Simulation summary

| Crystal | Space group | Theory | R(58.4 nm) from TDDFT [%] | R(30.4 nm) from TDDFT [%] | 1/α at 58.4 nm (TDDFT) [nm] | 1/α at 30.4 nm (TDDFT) [nm] |
|---|---|---|---|---|---|---|
| TlLi3O2 | R-3m, no. 166 | DFT (LDA) | 2.1 | 0.70 | 20.2 | 15.6 |